First-principles data

r2SCAN+U gives AcFeMoO6 (space group P4/nmm) a crystallographic density D_x of 6.48 g cm⁻³ and an energy above the convex hull of competing phases of 52 meV/atom. r2SCAN+rVV10 gives ScPdP (space group F4̄3m) a crystallographic density D_x of 5.74 g cm⁻³, an energy above the convex hull of competing phases of 221 meV/atom and a cohesive energy of the solid of 5.20 eV per atom. r2SCAN+D4 gives ScTeBr (space group Pmmn) a crystallographic density D_x of 4.56 g cm⁻³ and an energy above the convex hull of competing phases of 23 meV/atom. r2SCAN+U predicts that NaBaVO₄ (space group P3m1) has a crystallographic density D_x of 4.26 g cm⁻³ and an energy above the convex hull of competing phases of 21 meV/atom. DFT (r2SCAN) gives LiMnO2 (space group Pmmn) a crystallographic density D_x of 4.27 g cm⁻³, an energy above the convex hull of competing phases of -28 meV/atom and a cohesive energy of the solid of 4.82 eV per atom. As measured, it has a density of 4.2 g/cm³ (orthorhombic). DFT (PBE) gives Ta₃Os (space group Pm3̄n) a crystallographic density D_x of 17.67 g cm⁻³, an energy above the convex hull of competing phases of -125 meV/atom, a cohesive energy of the solid of 8.53 eV per atom and a N(E_F) of 0.65 per eV per atom. DFT (r2SCAN) predicts that Ba₃Sb₂ (space group Cmcm) has a crystallographic density D_x of 4.61 g cm⁻³, an energy above the convex hull of competing phases of 69 meV/atom and a cohesive energy of the solid of 3.48 eV per atom. DFT (r2SCAN) gives NaCdF₃ (space group Pna2₁) a crystallographic density D_x of 4.67 g cm⁻³, an energy above the convex hull of competing phases of 18 meV/atom and a cohesive energy of the solid of 3.62 eV per atom. DFT (r2SCAN) gives CeIrSi (space group Pnma) a crystallographic density D_x of 10.56 g cm⁻³, an energy above the convex hull of competing phases of 48 meV/atom, a cohesive energy of the solid of 6.25 eV per atom and a N(E_F) of 1.25 per eV per atom. r2SCAN+D4 gives ZrCl₃ (space group P6₃/m) a crystallographic density D_x of 2.95 g cm⁻³, an energy above the convex hull of competing phases of 70 meV/atom and a N(E_F) of 0.14 per eV per atom. In the lab, ZrCl3 (phase not stated) shows a density of 3 g/cm³ (291 K). DFT (r2SCAN) predicts that BaFe2O2S2 (space group Pmna) has a crystallographic density D_x of 4.11 g cm⁻³, an energy above the convex hull of competing phases of -36 meV/atom and a cohesive energy of the solid of 4.99 eV per atom. r2SCAN+rVV10 predicts that matlockite-type BaIF has a crystallographic density D_x of 5.50 g cm⁻³, an energy above the convex hull of competing phases of -72 meV/atom and a cohesive energy of the solid of 4.76 eV per atom. Measurements on BaIF (P4/nmm) find a density of 5.45 g/cm³ (Eu-doped). DFT (r2SCAN) gives Be₂GaPTe₂ (space group Imm2) (nonmagnetic calculation) a crystallographic density D_x of 4.75 g cm⁻³ and a cohesive energy of the solid of 3.53 eV per atom. DFT (r2SCAN) gives NiAs-type NiPb a crystallographic density D_x of 11.83 g cm⁻³, an energy above the convex hull of competing phases of 72 meV/atom, a cohesive energy of the solid of 3.66 eV per atom and a N(E_F) of 0.52 per eV per atom. DFT (r2SCAN) predicts that CaAlB3O7 (space group Cmme) has a crystallographic density D_x of 3.45 g cm⁻³, an energy above the convex hull of competing phases of -5 meV/atom and a cohesive energy of the solid of 6.63 eV per atom. In the lab, CaAlB3O7 (Cmme) shows a density of 3.44 g/cm³ (johachidolite). r2SCAN+rVV10 gives CsPbI₂Br perovskite (space group P4/mmm) a crystallographic density D_x of 4.83 g cm⁻³, an energy above the convex hull of competing phases of 54 meV/atom and a cohesive energy of the solid of 2.89 eV per atom.